DFT results

Within optB88-vdW//rev-vdW-DF2, Si2H6* → SiH3SiH2* + H* on O-precovered, Si-terminated tetragonal WSi2(112) (12.9 O/nm²) (surface cell area 1.24 nm²) (remark: the same calculation in rev-vdW-DF2 missed its lab check on clean surfaces' barriers; the surface itself rearranges; may include a further rebuilding of the surface) is found to have a forward activation barrier from the adsorbed reactant of 1.39 eV, a reverse activation barrier from the separately adsorbed products of 1.54 eV and an Ea,app (from the gas-phase reactant) of 0.66 eV.

Within HSE06 on r²SCAN geometries, a Zn atom (neighbours O at 1.91, 1.96, 1.98 and 2.19 Å; nearest metal Zn at 2.87 Å; 4.74 Å from the defect) at an O vacancy holding one H (charge 0; as H on metal; the missing O was bonded to 1 Ga and 3 Zn; nearest metals Zn at 1.6 Å, Ga at 1.9 Å, Zn at 2.3 Å, Zn at 2.3 Å and Ga at 3.2 Å) in amorphous Ga-Zn oxide (Ga:Zn = 1:5) (remark: not checked against measurements; a learned potential made the glass; it may ionize in a larger cell; the isotropic part lacks core polarization; this form is never the stable one in HSE06) is found to have a zinc-67 isotropic hyperfine constant of 11.1 MHz, a smallest-magnitude principal value of the ⁶⁷Zn hyperfine tensor of 10.6 MHz, an intermediate-magnitude principal value of the ⁶⁷Zn hyperfine tensor of 11.2 MHz and a principal ⁶⁷Zn HFCC (largest in magnitude) of 11.6 MHz.

A surface Hf atom (bonded to 6 O; 1.6 Å below the adsorbate-free surface's top heavy atom) beside the adsorbed product of the step O-H* + (O)2Hf(NMe2)2* → (O)3Hf(NMe2)* + HNMe2 (earlier: Hf(NMe2)4 binds at O-H and loses NMe2 as HNMe2, then the grafted group loses NMe2 as HNMe2 to another O-H) on hydroxylated m-HfO2(001) at a bridging OH coverage of 7.6 nm⁻² (surface coverage 0.95 nm⁻²) was studied in PBEsol ΔSCF on r²SCAN+rVV10 geometries (remark: its lab check passed, but had no case like this; its calibration, in a metal, may not carry over; the product may have lower forms; less sure for a transition metal in a compound), where its Hf 4f7/2 binding energy (referenced to the vacuum level of the adsorbate-free surface, calibrated to one measured line) equals 21.02 eV.

An oxygen divacancy (V_{O}–V_{O}) in theta-Al2O3 in No. 12 (charge -1, spin 1/2, on the O site with 3 Al at a mean 1.83 Å and the O site with 3 Al at a mean 1.79 Å, about C1 symmetry, nucleus: Al with 4 O at 1.89 to 2.07 Å, with the most spin) was studied in DFT-HSE06 (remark: the isotropic part lacks core polarization), where its ²⁷Al principal hyperfine constant Aii (smallest in magnitude) equals 744 MHz, its aluminum-27 A-tensor principal value ranked second by magnitude equals 748 MHz and its principal ²⁷Al hyperfine coupling of largest magnitude equals 801 MHz.

Within TASK on r²SCAN geometries, heavily doped AlP (F-43m) with 1.56% substitution of P by S ([S] = 3.8×10²⁰ cm⁻³) (neutral dopants in a periodic supercell, undoped r2SCAN lattice parameters, without SOC) (remark: not checked against measurements) is found to have a conduction band edge shift ΔEc on doping (lowest split level) of -0.102 eV, a spectral weight of the lowest sublevel of the split CBM of 32 %, an E(2nd-lowest split CBM level, doped) − E_CBM(undoped) of -0.018 eV and a spectral weight of the second-lowest level formed by splitting of the conduction band edge Ec of 67 %.

Within HSE06-D3(BJ)//r²SCAN+rVV10, the reaction B-O-H* + ZnEt2 → B-O-ZnEt* + C2H6 (next cycle's ligand exchange; following O-H* + BCl3 → O-BCl2* + HCl and then O-BCl2* + H2O → O-BCl(OH)* + HCl and then O-BCl(OH)* + H2O → O-B(OH)2* + HCl; the grafted B is bonded to one O of the surface) on hydroxylated α-cristobalite SiO2(101) (single silanols, 4.9 OH/nm²) (1.63 nm² supercell) is found to have a calculated pre-reaction bandgap of the thin slab with surface states included of 7.70 eV, a highest occupied level of the slab relative to the vacuum level before the reaction of -8.98 eV, a pre-reaction slab LUMO (vs. vacuum) of -1.28 eV, a calculated energy gap of the thin slab including surface states at the reaction's saddle point of 5.37 eV, a calculated post-reaction bandgap of the thin slab with surface states included and any volatile product desorbed of 5.79 eV and an ε_HOMO of the product slab relative to the vacuum level after removal of any volatile product of -7.15 eV.

the reaction HCOOH* → HCO* + OH* on Ru(0001) precovered with 1.3 dmpd per nm² (1.59 nm² cell, dmpd: 2,4-dimethylpentadienyl) was studied in rev-vdW-DF2, where its length of the breaking C-O bond in the transition state equals 1.93 angstrom, its magnitude of the imaginary frequency at the transition state in the rigid-slab approximation equals 297 cm⁻¹, its net charge on the adsorbate at the saddle point (Bader partitioning) equals -0.80 e and its ZPE difference between transition state and initial state equals -0.04 eV.

Within r²SCAN+rVV10 with PBEsol's Born charges and ε∞, a B1-MgO/B1-ZnO (111) superlattice (alternating 3 and 1 cation layers, zero-stress cell, space group R-3m, pseudocubic axes a ≤ b ≤ c, single domain, 0 K, constant strain) (remark: not checked against measurements; r2SCAN+rVV10 misses the rise in permittivity seen in real (Be,Mg)O films) is found to have a dielectric constant κ normal to the layers, averaged over the field range ±1 MV/cm of 11.1, an electric-field-induced polarisation along the stacking direction at 1 MV/cm of 0.89 μC/cm2 and an energy storage density at 1 MV/cm perpendicular to the layers of 0.45 J/cm³.

Al on Zr's site next to C on O's site in monoclinic ZrO2 in P21/c (in its lowest form at each charge) was studied in DFT-HSE06 (remark: not checked against measurements), where its variation in defect formation energy with Fermi level at the top of the valence band, charge state +3, isotropic volume change of -1.5% equals 43 meV, its variation in defect formation energy with Fermi level at the top of the valence band, charge state +3, isotropic volume change of +1.5% equals -111 meV, its formation enthalpy change of the defect in charge state +3 with -2% equibiaxial strain in the (001) plane, Fermi energy at the valence-band edge equals -29 meV, its formation enthalpy change of the defect in charge state +3 with +2% equibiaxial strain in the (001) plane, Fermi energy at the valence-band edge equals -212 meV, its change in defect formation energy at -1% strain under uniaxial stress along [100], charge state +3, Fermi level at the VBM equals -20 meV and its change in defect formation energy at +1% strain under uniaxial stress along [100], charge state +3, Fermi level at the VBM equals -18 meV.

an S vacancy in the near-interface region of amorphous HfO2 on a single MoS2 layer (1.5 Å into the monolayer MoS2 from interface 1, total charge +2, reaction: H in the S vacancy + H on a nearby anion → the vacancy + H2) was studied in r²SCAN+rVV10 (remark: one path at one site in one model; the H2 is bound to the site; only H's modes are counted; not checked against measurements), where its ΔZPE of the forward barrier for H equals -0.065 eV, its zero-point vibrational energy (ZPVE) correction to the forward barrier height, deuterium case equals -0.046 eV, its ZPVE correction to the reverse reaction barrier with H equals -0.107 eV, its ΔE_ZPE,rev (D) equals -0.076 eV, its ZPE correction to ΔE_rxn with ordinary hydrogen (protium) equals 0.042 eV and its change in reaction energy due to zero-point energy, deuterated equals 0.030 eV.

The tellurium–oxygen complex (Te_{Si}–O_{i}) in Si (spin state with total moment 0 μB for defect charge +2 and 1 μB for defect charge +1) was studied in DFT-HSE06, where its configuration coordinate displacement ΔQ for the +2/+1 transition equals 0.71 amu^½ Å and its ΔR_max between charge states +2 and +1 equals 0.08 angstrom.

layered hexagonal (held flat) ZnO with Co on 8.33% of the cation sites (stress-free, one quasi-random Zn44Co4O48 cell) was studied in DFT (LDA) (remark: not checked against measurements), where its unit-cell dimension a equals 3.370 angstrom and its unit-cell parameter c equals 4.409 angstrom.

An In atom (bonded to 5 O and 1 H; to 5 O without the defect; 1.55 Å from the defect) at an O vacancy holding one H (charge +1; as H on metal; the missing O was bonded to 1 In and 2 Ga; nearest metals In at 1.6 Å, Ga at 1.9 Å, Ga at 3.2 Å, In at 3.2 Å and Ga at 3.3 Å) in amorphous In-Ga-O with In:Ga = 2:1 was studied in HSE06 on r²SCAN geometries (remark: such values missed their lab check, which had only other elements; a learned potential made the glass; includes a lasting rearrangement of the glass), where its C_Q (e²qQ/h) of ¹¹⁵In equals 297 MHz.

an isolated slab with 6 metal-atom layers built from bulk ferroelectric Pca21 ZrO2 in the (010) orientation (c is the polar axis, 2×1 cell, bare, 2 Al substituting Zr plus 1 missing O per 54 Å² cell, in the film's middle layers) was studied in PBEsol on r²SCAN+rVV10 geometries (remark: not checked against measurements; the doped film is only metastable; includes a rearrangement of a face), where its reaction energy for Al doping from corundum with monoclinic ZrO2 as the by-product equals 0.657 eV per Al and its absolute difference in vacuum-level step between the doped and undoped films equals 0.05 eV.

Within r²SCAN+rVV10, the band of the rock of CH3 bonded to Si (the highest in wavenumber of 3 such; 3 modes per cell) at the reacting site after the step SiMe3(NMe2) → SiMe3* + NMe2* on bare (110) facet of GaAs (cell area 1.4 nm²) (remark: the product may have lower forms) is found to have a harmonic vibrational frequency (intensity-weighted average) of 846 cm⁻¹ and a harmonic band position after H → D exchange of 703 cm⁻¹.

Within r²SCAN+rVV10, Nb_6/ZnO(10-10) (wurtzite, bare surface) (most stable structure located, not reacted with the substrate) (remark: this method missed its lab check; a larger cell may hold a lower, longer shape; rests on an intact structure that is metastable against reacting with the surface; the flat form isn't level) is found to have an island binding energy per atom with respect to well-separated adatoms (> 0 if bound) of 1.58 eV, a ΔE for detaching one adatom to infinite separation on the surface of 2.22 eV, a formation energy per metal atom (reference: bulk metal) of 1.75 eV, a mean adsorption energy per atom relative to free atoms (positive = exothermic) of 5.01 eV, an energy required to break up into separate 4- and 2-atom clusters on the surface of 1.78 eV and an energy required to break up into separate 3- and 3-atom clusters on the surface of 1.56 eV.

Si-O bond breaking by H2O in the water-solvated Si(OSiH3)(OH)2-OSiH3 cluster model of SiO2 (1 further explicit water, in pure water, associative path) was studied in PBE0-D3(BJ)/SMD//B3LYP-D4 (remark: this method missed its lab check), where its reactant-complex free energy at 25 °C, referenced to the free reactants equals 9.2 kJ mol⁻¹, its relative Gibbs free energy of TS1 (Si-O bond forming and 2 H transfers, 25 °C, separated reactants set to zero) equals 108.9 kJ mol⁻¹, its Gibbs free energy of the intermediate (adduct) relative to the separated reactants at 25 °C equals 80.4 kJ mol⁻¹, its ΔG(isolated reactants → transition state 2) for cleavage of the Si–O bond at 25 °C equals 81.4 kJ mol⁻¹ and its Gibbs free energy change from the separated reactants to the product complex at 25 °C equals 23.8 kJ mol⁻¹.

An ordered alloy with P on 1 of 16 Cu sites in Cu in Fm-3m (neutral Cu15P cell of symmetry Im-3m, in tension along [110], other stresses relaxed) was studied in DFT-r2SCAN, where its strain energy at 10% tensile strain equals 23.9 meV/atom.

Gold diffusion by exchange with a vacancy in V2N in No. 162 (on the V sublattice, in a pair with one V vacancy) was studied in DFT-r2SCAN (remark: not checked against measurements; the host rearranges differently round the pair and the lone vacancy), where its vacancy–solute binding energy, positive for attraction equals 1.09 eV.

The aluminum–tungsten complex (Al_{Zr}–W_{Hf}) in ordered Hf0.5Zr0.5O2 in No. 7 (polar orthorhombic phase, Hf and Zr in alternate (001) planes, charge -1, spin 1, about C1 symmetry, nucleus: W with 7 O at 2.02 to 2.27 Å, part of the defect and with the most spin) was studied in DFT-HSE06 (remark: transition-metal guests' couplings missed their lab check; the orbital term is left out, and may be large; the isotropic part lacks core polarization; in a test radical the isotropic part was over 25% off the all-electron value), where its axial hyperfine parameter b for ¹⁸³W (with A∥ = a + 2b) equals 8.87 MHz.

An interstitial tungsten atom (W_{i}) in ordered Mg0.125Zn0.875Se in No. 216 (chemically ordered alloy) was studied in r²SCAN with HSE06 band edges (remark: a lower state may be missing), where its no-phonon line energy for hole trapping by the defect in charge state +1 equals 1.52 eV, its relaxation energy for hole capture in charge state +1 equals 0.28 eV, its mean phonon energy Eph for capture of a hole by the +1 charge state equals 24 meV, its lower-bound estimate of the Huang–Rhys parameter S for hole trapping in charge state +1 equals 11.7, its classical barrier ΔEb for non-radiative hole capture in the +1 charge state equals 1.41 eV and its photoluminescence linewidth at room temperature for recombination of a valence-band hole with the defect in charge state +1 equals 0.29 eV.

polar orthorhombic (Pca21) HfO2 with Y on 12.5% of the cation sites and compensating vacancies on 3.12% of the O sites ((001) film at 0% biaxial strain, one quasi-random Hf28Y4O62 cell, uniform polarization reversal with the polar and spacer layers swapping roles) was studied in HSE06 on r²SCAN+rVV10 geometries, where its calculated E_gap (at the transition state) equals 5.60 eV.

A surface Si atom (bonded to 3 C, and to Cl of the adsorbate; 0.1 Å below the adsorbate-free surface's top heavy atom; Si-C 1.78 to 1.89 Å, Si-adsorbate Cl 2.26 Å) beside intact adsorbed HfCl4 on clean 4H-SiC(11-20) surface (surface coverage 0.93 nm⁻²) was studied in PBEsol ΔSCF on r²SCAN+rVV10 geometries (remark: its lab check passed, but had no case like this), where its Si 2p3/2 binding energy (referenced to the vacuum level of the adsorbate-free surface, calibrated to one measured line) equals 105.87 eV and its Si 2p3/2 BE shift from the substrate signal equals 0.30 eV.

Ru-site Bi in amorphous Ru80P20 (avg. over sites) was studied in PBEsol on r²SCAN geometries (remark: not checked against measurements; a learned potential made the glass), where its site-substitution energy against elemental bulk Bi and Ru equals 1.45 eV.

Within RPBE on r²SCAN geometries, Cd solute in HfN in No. 225 (element-rich limits at μi = μi(pure element) or where a vacancy formation energy reaches zero, other compounds neglected) (remark: the same calculation in r2SCAN missed its lab check) is found to have an activation energy for Hf-vacancy-mediated diffusion at equilibrium under Hf-rich conditions, referenced to the most stable site of 4.72 eV, an equilibrium Ea for N-vacancy-assisted diffusion from the ground-state site, Hf-rich of 5.77 eV, an equilibrium Ea for Hf-vacancy-assisted diffusion from the ground-state site, N-rich of 3.95 eV and an activation energy for N-vacancy-mediated diffusion at equilibrium under N-rich conditions, referenced to the most stable site of 8.07 eV.

Within DFT-r2SCAN, interstitial C near the interface of amorphous Al2O3 on amorphous InGa3Zn2O8 (0.8 Å into the amorphous InGa3Zn2O8 from interface 2, bonded to 1 Ga + 2 O at charge +2, bonded to 1 Ga + 1 In + 1 O at charge 0) (remark: one site in one model; shallow levels aren't counted; includes a wider rearrangement of the stack) is found to have a stable charge q between the valence and conduction band edges of a-InGa3Zn2O8 of 2 e.

Within harmonic transition-state theory on rev-vdW-DF2, the reaction SiHCl3* → SiCl3* + H* on Si-terminated CoSi2(111) precovered with 3.4 acac per nm² (1.49 nm² cell, acac: acetylacetonate) (remark: this method missed its lab check on clean surfaces' barriers; the layer rearranges into a lower form than its reference; the layer has a lower arrangement that the search missed; counts from the reactant's rearranged layer; the barrier may be too low, as DFT didn't follow the whole path; a lower path may have been missed; may be too fast, as any rise to the separated fragments isn't counted) is found to have a log10 k_fwd (s⁻¹) at 200 °C of -9.3, a log10 k_fwd (s⁻¹) at 300 °C of -5.5 and a log10 k_fwd (s⁻¹) at 400 °C of -2.8.

an extra H₂O molecule, whole or dissociated into two OH groups, in amorphous Ga-Zn oxide (Ga:Zn = 5:1) (at a site beside a void where it rests at charge 0 as a whole molecule, with O bonded to Ga at 2.05 Å) was studied in DFT-HSE06 (remark: a learned potential made the glass; not checked against measurements, and a related check on crystals missed; one site in one model; includes a lasting rearrangement of the glass), where its relative energy of the two-OH form (intact molecule taken as zero) equals 0.44 eV.

Within DFT-r2SCAN, CdTe in F-43m (in shear on (001) along [100], other stresses relaxed) is found to have a shear force per unit deformed area at 28% shear strain of 4.69 GPa.

The reaction O(g) → O(surface) on diamond(100)-(2×1), with one H on each dimer atom, after adsorbing 15.8 O per nm² (1.01 nm² surface cell) was studied in rev-vdW-DF2//r²SCAN+rVV10 (remark: r2SCAN+rVV10 missed its lab check on metals), where its ΔEr averaged over coverage from 0 to this value equals -4.76 eV.

Ba on Mo's site in 2H-MoTe2 in P63/mmc was studied in r²SCAN+rVV10 with HSE06 band edges (remark: not converged with the cell's size; a charge may not be stable; such peaks were too low in GaN), where its luminescence band maximum for radiative capture of an electron by the defect with charge 0 equals 0.81 eV.

Within rev-vdW-DF2, the reaction Ti(N(CH3)2)2Cl2* → Ti(CH3NCH2)(N(CH3)2)Cl2* + H* on Al-terminated γ-TiAl(110) precovered with 3.7 CH3CH(CH2)CH3 per nm² (surface cell area 1.37 nm²) (remark: the barrier may be too high, as the path starts above the reactants' lowest state; the surface itself rearranges; the layer rearranges into a higher form than its reference, and a lower one may exist; may include a further rebuilding of the surface) is found to have a length of the breaking C-H bond in the transition state of 2.13 angstrom, a magnitude of the imaginary frequency at the transition state in the rigid-slab approximation of 73 cm⁻¹, a net charge on the adsorbate at the saddle point (Bader partitioning) of -0.51 e and a ZPE difference between transition state and initial state of -0.17 eV.